[TASK] interstitial H near the interface of SiO2 on relaxed Si0.5Ge0.5(001), 0.3 Å into the Si0.5Ge0.5 from interface 1, bonded to 2 Si at charge +1, bonded to 1 Si at charge -1 (remark: one site in one model; a metastable level in HSE06; the same calculation in HSE06 missed its lab check): Fermi level position above the Si0.5Ge0.5 VBM where the stable charge state changes between +1 and 0 = 0.59 eV, Fermi level position above the Si0.5Ge0.5 VBM where the stable charge state changes between 0 and -1 = 0.15 eV